[PBEsol+DMFT] digallium pentatelluride (Ga2Te5) (I4/m, #87), Pd at the Ga position, on 1 of 8 sublattice sites: largest lasting moment of a d shell in the paramagnet = 0.086 μB, largest instantaneous moment of a d shell = 0.650 μB
[PBEsol+DMFT] NiVBaAs2 (I-4m2, #119), (100) face, film thickness 7.9 Å: largest lasting moment of a d shell in the paramagnet = 2.123 μB, largest instantaneous moment of a d shell = 2.622 μB